DFT results

When CH2OH adsorbed on Ru(0001) precovered with 1.3 cod per nm² (1.59 nm² cell, cod: 1,5-cyclooctadiene) is calculated with RPBE//rev-vdW-DF2 (remark: the same calculation in rev-vdW-DF2 missed its lab check on clean surfaces; the clean surface's cell may differ in width), the adsorption energy difference from the bare surface (positive if weaker) is 0.15 eV.